Relaxed structures from a DFT study of interstitial F at the C core of the 90° Shockley partial in SiC (F-43m)

They can include metastable forms and reference structures, such as a clean host or a free molecule. Learned potentials proposed many of the starting structures, and made any amorphous part.

The defect in the dipole's cell (C288FSi288, net moment 1 μB), relaxed in r2SCAN:
577
Lattice="15.0888 -15.1411 0.0158 16.9147 15.1411 -0.0209 0 0 12.3218" pbc="T T T"
C 19.137 -7.869 0.006
Si 15.61 -7.253 0.006
Si 20.907 -7.254 0.007
C 15.647 -5.362 0.009
C 20.929 -5.379 0.015
Si 22.701 -4.785 0.031
Si 6.6 -4.69 0.005
Si 17.435 -4.733 0.01
C 22.758 -2.896 0.032
C 27.845 -2.921 0.002
C 6.525 -2.8 0.002
C 12.196 -2.821 0.003
C 17.545 -2.843 0.011
Si 2.875 -2.194 0.007
Si 14.035 -2.196 0.009
Si 19.347 -2.221 0.007
C 2.618 -0.307 0.029
C 14.299 -0.313 0.012
Si 0.814 0.322 -0.001
Si 16.1 0.324 0.005
Si 6.051 0.362 0.015
C 16.28 2.212 0.006
C 11.071 2.347 -0.003
Si 18.081 2.843 0.003
Si 12.824 2.9 0.006
C 18.155 4.734 0.004
C 12.867 4.765 0.011
Si 9.344 5.389 -0.007
Si 14.629 5.378 0.008
Si 19.95 5.357 0.002
C 9.339 7.244 0.005
C 14.637 7.254 0.01
C 19.967 7.255 -0.001
Si 11.101 7.86 0.029
Si 16.4 7.888 0.001
Si 21.754 7.896 -0.002
C 16.364 9.774 -0.005
C 21.73 9.795 -0.01
Si 12.827 10.355 0.006
Si 18.128 10.41 -0.01
Si 10.914 0.502 0.142
C 11.075 9.728 0.06
Si 24.528 -2.312 0.153
C 25.112 -0.499 0.432
C 26.634 -0.497 1.237
Si 8.814 0.506 1.167
C 9.411 -2.729 1.448
C 13.048 -12.935 1.534
Si 14.812 -12.296 1.543
C 14.737 -10.406 1.543
C 20.031 -10.367 1.531
Si 11.135 -9.794 1.539
Si 16.505 -9.772 1.546
C 11.132 -7.879 1.539
C 16.491 -7.884 1.546
C 21.776 -7.882 1.544
Si 12.931 -7.25 1.544
Si 18.262 -7.251 1.548
C 7.55 -5.292 1.542
C 12.968 -5.349 1.547
Si 9.368 -4.657 1.505
Si 14.773 -4.728 1.549
Si 26.956 -2.323 1.545
Si 16.7 -2.204 1.548
Si 11.339 -2.149 1.529
C 22.282 -0.361 1.54
C 16.95 -0.318 1.539
Si 18.781 0.311 1.522
Si 30.169 0.311 1.503
Si 24.012 0.401 1.506
C 3.261 2.229 1.53
C 13.648 2.22 1.546
C 18.967 2.199 1.537
C 24.36 2.23 1.529
C 8.449 2.319 1.468
Si 20.801 2.804 1.537
Si 26.275 2.758 1.505
Si 4.983 2.904 1.515
Si 10.2 2.947 1.528
Si 15.425 2.85 1.547
C 15.496 4.736 1.547
C 20.85 4.709 1.54
C 26.248 4.687 1.517
C 10.22 4.796 1.543
Si 6.697 5.402 1.511
Si 11.988 5.382 1.549
Si 17.275 5.369 1.543
C 17.291 7.259 1.541
C 22.667 7.261 1.54
Si 13.747 7.874 1.55
Si 19.071 7.892 1.537
C 13.713 9.75 1.55
C 19.041 9.788 1.532
Si 15.461 10.396 1.535
Si 20.82 10.434 1.53
C 15.37 12.281 1.519
Si 17.108 12.931 1.518
C 16.886 14.822 1.512
Si 23.546 -7.29 1.558
Si 7.545 -7.224 1.55
C 18.295 -5.367 1.551
C 23.538 -5.439 1.572
Si 20.072 -4.752 1.557
Si 25.28 -4.807 1.641
C 20.165 -2.86 1.554
C 3.825 -2.811 1.55
C 14.881 -2.835 1.553
Si 21.954 -2.275 1.575
Si 5.61 -2.142 1.565
C 5.338 -0.256 1.611
C 11.758 -0.298 1.593
Si 3.482 0.344 1.56
Si 13.502 0.329 1.565
Si 22.654 5.34 1.551
C 11.988 7.245 1.561
C 25.23 -2.941 1.743
C 9.093 -0.276 2.894
F 24.852 0.199 2.867
Si 8.601 -2.102 3.02
C 29.268 -0.337 3.004
Si 27.374 0.251 2.95
C 27.219 2.156 3.035
Si 29.019 2.813 3.044
Si 7.578 2.947 3.016
C 7.579 4.801 3.045
C 15.713 -12.927 3.081
Si 17.463 -12.288 3.088
C 12.044 -10.425 3.077
C 17.393 -10.405 3.085
Si 13.83 -9.785 3.081
Si 19.147 -9.764 3.082
C 8.442 -7.881 3.086
C 13.82 -7.889 3.083
C 19.128 -7.893 3.087
Si 15.605 -7.259 3.086
Si 20.891 -7.281 3.087
Si 10.236 -7.229 3.077
C 15.643 -5.368 3.087
C 20.894 -5.426 3.098
C 10.257 -5.3 3.067
Si 22.659 -4.857 3.109
Si 12.081 -4.703 3.086
Si 17.429 -4.739 3.09
Si 6.652 -4.634 3.088
C 22.637 -3.034 3.124
C 27.842 -2.9 3.096
C 12.165 -2.805 3.098
C 17.535 -2.849 3.088
C 6.647 -2.667 3.088
Si 2.866 -2.197 3.083
Si 14.024 -2.191 3.095
Si 19.327 -2.23 3.092
C 2.624 -0.307 3.082
C 14.299 -0.308 3.116
C 19.585 -0.339 3.077
Si 0.823 0.322 3.063
Si 10.865 0.347 3.094
Si 16.107 0.323 3.093
Si 21.401 0.261 3.067
C 11.015 2.237 3.063
C 16.287 2.211 3.084
C 21.671 2.151 3.105
C 5.823 2.351 3.067
Si 18.088 2.841 3.079
Si 12.789 2.855 3.081
C 12.846 4.735 3.087
C 18.16 4.734 3.08
C 23.548 4.683 3.11
Si 25.354 5.331 3.072
Si 9.342 5.399 3.078
Si 14.618 5.363 3.086
Si 19.957 5.358 3.08
C 14.629 7.244 3.087
C 9.337 7.252 3.089
C 19.977 7.264 3.076
Si 11.105 7.85 3.104
Si 16.395 7.882 3.08
Si 21.771 7.909 3.077
C 11.086 9.703 3.131
C 16.36 9.769 3.074
C 21.762 9.832 3.069
Si 12.823 10.361 3.094
Si 18.123 10.407 3.069
C 18.026 12.296 3.058
Si 14.46 12.917 3.05
Si 6.016 0.501 3.213
Si 23.533 2.759 3.151
Si 24.3 -2.359 3.379
Si 8.107 0.511 4.251
C 23.639 -0.824 4.448
C 13.031 -12.941 4.607
Si 14.803 -12.304 4.618
C 14.73 -10.413 4.623
C 20.028 -10.367 4.631
Si 11.143 -9.787 4.62
Si 16.499 -9.779 4.625
C 11.136 -7.877 4.616
C 16.482 -7.894 4.627
C 21.775 -7.887 4.627
Si 12.932 -7.251 4.622
Si 18.251 -7.265 4.627
Si 23.545 -7.291 4.646
Si 7.543 -7.23 4.628
C 12.969 -5.354 4.622
C 18.272 -5.39 4.633
C 7.549 -5.3 4.627
Si 20.041 -4.79 4.638
Si 9.364 -4.662 4.62
Si 14.772 -4.732 4.627
C 20.087 -2.925 4.646
C 3.808 -2.831 4.617
C 14.882 -2.843 4.628
C 9.402 -2.734 4.618
Si 26.959 -2.286 4.638
Si 16.694 -2.208 4.629
Si 5.575 -2.144 4.624
C 22.185 -0.548 4.574
C 26.709 -0.402 4.565
C 16.941 -0.322 4.626
Si 3.42 0.335 4.64
Si 18.743 0.312 4.616
Si 30.152 0.306 4.557
C 3.253 2.228 4.617
C 13.636 2.221 4.625
C 18.949 2.202 4.622
C 8.438 2.32 4.551
Si 15.422 2.846 4.622
Si 20.774 2.817 4.628
Si 26.323 2.788 4.617
Si 4.978 2.907 4.619
Si 10.194 2.901 4.601
C 15.493 4.733 4.624
C 20.839 4.718 4.623
C 26.271 4.701 4.608
C 10.215 4.766 4.613
Si 22.646 5.341 4.636
Si 6.697 5.396 4.597
Si 11.983 5.37 4.63
Si 17.274 5.365 4.62
C 11.985 7.236 4.641
C 17.289 7.255 4.619
C 22.663 7.26 4.62
Si 13.746 7.867 4.628
Si 19.069 7.887 4.615
C 13.715 9.741 4.627
C 19.037 9.78 4.608
Si 15.461 10.395 4.612
Si 20.814 10.424 4.607
C 15.369 12.284 4.595
Si 17.109 12.931 4.595
C 16.89 14.823 4.575
C 23.541 -5.439 4.658
Si 25.305 -4.848 4.699
Si 21.841 -2.381 4.662
Si 11.295 -2.154 4.652
C 5.165 -0.282 4.678
C 11.576 -0.269 4.697
Si 13.437 0.339 4.652
C 24.534 2.115 4.728
C 25.297 -3.016 4.77
Si 24.978 0.234 5.111
C 7.827 -0.284 5.96
C 10.27 -5.328 6.147
Si 8.319 -2.137 6.091
C 19.579 -0.341 6.144
C 29.373 -0.344 6.116
Si 27.579 0.245 6.08
Si 21.417 0.251 6.123
C 27.262 2.146 6.148
C 5.874 2.255 6.143
Si 29.039 2.824 6.141
Si 7.588 2.932 6.104
C 7.578 4.787 6.132
C 21.73 9.792 6.149
Si 18.127 10.409 6.148
C 18.032 12.298 6.138
Si 14.475 12.902 6.139
C 15.708 -12.928 6.16
Si 17.457 -12.287 6.167
C 12.049 -10.418 6.161
C 17.392 -10.4 6.166
Si 13.833 -9.782 6.164
Si 19.146 -9.747 6.164
C 8.44 -7.882 6.168
C 13.819 -7.886 6.165
C 19.133 -7.876 6.167
Si 15.603 -7.259 6.168
Si 20.903 -7.264 6.169
Si 10.238 -7.241 6.158
C 15.637 -5.368 6.171
C 20.921 -5.394 6.178
Si 22.698 -4.804 6.202
Si 6.6 -4.692 6.165
Si 12.088 -4.716 6.162
Si 17.422 -4.741 6.173
C 17.519 -2.851 6.177
C 22.738 -2.932 6.213
C 27.852 -2.925 6.172
C 6.524 -2.802 6.162
C 12.193 -2.824 6.163
Si 2.875 -2.194 6.165
Si 14.031 -2.198 6.168
Si 19.309 -2.23 6.178
C 2.619 -0.308 6.186
C 14.294 -0.315 6.169
Si 0.815 0.32 6.154
Si 16.092 0.321 6.16
Si 6.051 0.361 6.175
C 16.277 2.209 6.164
C 21.666 2.151 6.151
C 11.071 2.345 6.157
Si 18.077 2.842 6.161
Si 23.525 2.752 6.213
Si 12.824 2.898 6.165
C 18.152 4.733 6.162
C 23.541 4.681 6.175
C 12.867 4.763 6.17
Si 25.347 5.328 6.152
Si 9.344 5.383 6.153
Si 14.629 5.377 6.166
Si 19.948 5.356 6.162
C 9.34 7.236 6.166
C 14.636 7.253 6.168
C 19.965 7.254 6.158
Si 11.105 7.844 6.189
Si 16.4 7.887 6.159
Si 21.754 7.891 6.158
C 11.086 9.7 6.221
C 16.364 9.773 6.153
Si 12.829 10.349 6.17
Si 24.511 -2.295 6.322
Si 10.915 0.5 6.302
C 25.141 -0.48 6.878
Si 8.814 0.504 7.328
C 26.643 -0.495 7.511
C 9.41 -2.73 7.608
C 8.449 2.317 7.629
C 13.056 -12.936 7.692
Si 14.816 -12.296 7.701
C 14.738 -10.406 7.703
C 20.03 -10.369 7.692
Si 11.13 -9.803 7.703
Si 16.505 -9.773 7.706
C 11.128 -7.886 7.701
C 16.489 -7.886 7.707
C 21.776 -7.886 7.705
Si 12.928 -7.254 7.706
Si 18.259 -7.254 7.708
Si 23.548 -7.3 7.72
Si 7.543 -7.227 7.71
C 23.544 -5.454 7.734
C 12.963 -5.353 7.709
C 18.288 -5.373 7.711
C 7.549 -5.294 7.702
Si 20.063 -4.76 7.716
Si 9.367 -4.659 7.665
Si 14.767 -4.731 7.712
C 20.14 -2.874 7.716
C 3.825 -2.81 7.709
C 14.871 -2.838 7.717
Si 21.917 -2.286 7.731
Si 26.974 -2.339 7.722
Si 11.338 -2.151 7.69
Si 16.684 -2.206 7.714
Si 5.61 -2.142 7.724
C 22.165 -0.391 7.673
C 16.919 -0.319 7.706
Si 3.483 0.343 7.719
Si 13.502 0.328 7.726
Si 18.731 0.312 7.688
Si 30.191 0.31 7.657
C 3.261 2.228 7.689
C 13.647 2.219 7.707
C 18.95 2.2 7.701
Si 26.269 2.726 7.695
Si 15.424 2.849 7.708
Si 20.783 2.81 7.702
Si 4.982 2.902 7.676
Si 10.2 2.945 7.689
C 15.495 4.735 7.707
C 20.841 4.714 7.702
C 26.241 4.668 7.686
C 10.22 4.792 7.705
Si 22.649 5.336 7.713
Si 6.697 5.399 7.672
Si 11.99 5.377 7.712
Si 17.273 5.368 7.703
C 11.991 7.237 7.725
C 17.29 7.259 7.701
C 22.664 7.259 7.699
Si 13.749 7.869 7.711
Si 19.069 7.893 7.696
C 13.718 9.743 7.711
C 19.04 9.788 7.691
Si 15.465 10.392 7.695
Si 20.819 10.435 7.688
C 15.378 12.277 7.679
Si 17.114 12.929 7.677
C 16.9 14.82 7.669
Si 25.292 -4.837 7.791
C 5.338 -0.256 7.771
C 11.758 -0.299 7.754
C 24.372 2.116 7.8
C 25.263 -2.992 7.873
Si 23.914 0.236 8.049
C 9.094 -0.276 9.055
Si 27.457 0.267 9.095
C 15.717 -12.926 9.241
Si 17.466 -12.286 9.249
C 12.054 -10.418 9.239
C 17.395 -10.402 9.246
Si 13.836 -9.78 9.242
Si 19.15 -9.762 9.243
C 8.441 -7.876 9.247
C 13.824 -7.885 9.244
C 19.131 -7.889 9.247
Si 15.608 -7.256 9.247
Si 20.895 -7.276 9.247
Si 10.236 -7.226 9.238
C 15.645 -5.366 9.249
C 10.256 -5.299 9.228
Si 12.08 -4.702 9.248
Si 6.651 -4.632 9.247
C 6.646 -2.666 9.248
Si 2.869 -2.197 9.244
Si 8.601 -2.102 9.181
C 2.629 -0.306 9.242
C 19.546 -0.335 9.235
C 29.315 -0.337 9.159
Si 0.831 0.323 9.222
Si 21.343 0.269 9.201
C 11.015 2.237 9.225
C 16.282 2.212 9.248
C 27.256 2.169 9.201
C 5.822 2.351 9.228
Si 18.08 2.844 9.243
Si 29.04 2.824 9.205
Si 7.578 2.946 9.177
Si 12.79 2.854 9.244
C 18.156 4.737 9.242
C 7.58 4.8 9.207
Si 25.351 5.337 9.231
Si 9.343 5.397 9.24
Si 14.618 5.361 9.248
Si 19.951 5.364 9.24
C 14.63 7.241 9.25
C 19.975 7.269 9.236
Si 16.396 7.881 9.242
Si 21.767 7.917 9.233
C 16.361 9.768 9.236
C 21.76 9.837 9.227
Si 18.125 10.407 9.23
C 18.029 12.295 9.22
Si 14.476 12.913 9.211
C 20.903 -5.418 9.255
Si 22.67 -4.849 9.263
Si 17.43 -4.736 9.251
C 22.676 -3.022 9.265
C 27.862 -2.915 9.261
C 12.163 -2.804 9.261
C 17.532 -2.848 9.252
Si 14.021 -2.191 9.26
Si 19.322 -2.225 9.252
C 14.294 -0.308 9.284
Si 10.866 0.347 9.256
Si 16.099 0.324 9.264
C 21.655 2.161 9.258
Si 23.53 2.775 9.32
C 12.846 4.734 9.251
C 23.541 4.697 9.272
C 9.34 7.249 9.252
Si 11.108 7.846 9.269
C 11.093 9.698 9.295
Si 12.832 10.351 9.257
Si 24.361 -2.352 9.42
Si 6.015 0.501 9.374
C 23.845 -0.514 9.873
Si 8.107 0.511 10.412
C 22.319 -0.498 10.587
C 26.782 -0.376 10.651
Si 30.176 0.31 10.717
C 8.439 2.321 10.712
C 16.904 14.824 10.737
C 13.045 -12.936 10.768
Si 14.813 -12.299 10.78
C 14.737 -10.407 10.784
C 20.03 -10.364 10.792
Si 11.154 -9.773 10.778
Si 16.505 -9.773 10.786
C 11.142 -7.866 10.777
C 16.489 -7.886 10.787
C 21.778 -7.88 10.788
Si 18.26 -7.255 10.787
Si 23.548 -7.283 10.806
Si 7.542 -7.22 10.786
Si 12.937 -7.245 10.783
C 18.288 -5.375 10.791
C 23.546 -5.428 10.815
C 7.549 -5.293 10.787
C 12.973 -5.349 10.783
Si 20.062 -4.767 10.792
Si 25.304 -4.824 10.847
Si 9.365 -4.658 10.78
Si 14.776 -4.728 10.789
C 20.138 -2.891 10.794
C 3.808 -2.829 10.779
C 14.887 -2.839 10.792
C 9.403 -2.731 10.78
Si 21.91 -2.328 10.784
Si 26.97 -2.274 10.78
Si 11.295 -2.152 10.815
Si 16.701 -2.204 10.794
Si 5.576 -2.143 10.786
C 5.165 -0.281 10.841
C 16.948 -0.318 10.797
Si 3.42 0.336 10.803
Si 13.436 0.341 10.818
Si 18.753 0.316 10.783
C 3.254 2.229 10.779
C 13.636 2.222 10.789
C 18.947 2.207 10.785
Si 15.422 2.847 10.787
Si 20.769 2.826 10.778
Si 26.349 2.822 10.766
Si 4.979 2.909 10.78
Si 10.194 2.901 10.763
C 15.493 4.734 10.788
C 20.837 4.728 10.782
C 26.283 4.725 10.764
C 10.216 4.767 10.776
Si 6.699 5.4 10.758
Si 11.983 5.372 10.794
Si 17.273 5.366 10.784
Si 22.639 5.373 10.782
C 11.986 7.239 10.808
C 17.289 7.256 10.782
C 22.659 7.28 10.775
Si 13.748 7.865 10.792
Si 19.069 7.889 10.778
C 13.718 9.736 10.792
C 19.037 9.782 10.771
Si 15.463 10.394 10.776
Si 20.814 10.426 10.768
C 15.374 12.284 10.76
Si 17.114 12.931 10.758
C 25.284 -2.974 10.895
C 11.575 -0.268 10.861
C 24.565 2.162 10.852
Si 25.041 0.267 11.011
C 7.827 -0.282 12.122
Si 21.537 0.267 12.231
Si 27.595 0.269 12.194
C 15.709 -12.926 12.325
Si 17.458 -12.285 12.33
C 12.057 -10.408 12.32
C 17.395 -10.397 12.328
Si 13.839 -9.775 12.325
Si 19.148 -9.743 12.325
C 8.444 -7.866 12.326
C 13.825 -7.88 12.325
Si 10.244 -7.231 12.318
C 10.273 -5.321 12.308
Si 12.092 -4.711 12.323
Si 8.32 -2.135 12.253
C 19.662 -0.336 12.289
C 29.38 -0.338 12.267
C 21.693 2.171 12.291
C 27.275 2.168 12.293
C 5.874 2.257 12.305
Si 23.532 2.84 12.305
Si 29.05 2.835 12.297
Si 7.588 2.935 12.265
C 23.541 4.736 12.309
C 7.579 4.79 12.292
Si 25.355 5.354 12.304
C 18.032 12.299 12.303
Si 14.471 12.907 12.298
